Simulation summary

## CoCu15 [P-6m2]
SevenNet-0 (machine-learned potential) results
formation energy per atom: 0.04 eV/atom

## Ir3AgCu2Al2 [Pmmm]
r2SCAN results
formation energy per atom: -0.33 eV/atom

## Be2Ge [Fm-3m]
MACE-MPA-0 (machine-learned potential) results
formation energy per atom: 0.25 eV/atom

## CuO (copper(II) oxide) [Cmce], optimized starting from the Cmca phase
SevenNet-0 (machine-learned potential) results
remark: doubtful: it includes the strain energy of another functional's geometry
formation energy per atom: -0.48 eV/atom
experiment: CuO (tenorite, C2/c): formation enthalpy = -157.3 kJ/mol (298 K)